r2SCAN+rVV10 run on ThHf2N4 (space group Pnma) finished: V/N = 13.1 Å³ per atom
r²SCAN run on monoclinic LiVMoO6 (space group P2/m) finished: V/N = 11.7 Å³ per atom
r2SCAN+U run on Ca2Co3O8 (space group R-3m) finished: V/N = 11.2 Å³ per atom
r²SCAN run on monoclinic NbO(AsO4) (space group P2_1/c) finished: V/N = 15.0 Å³ per atom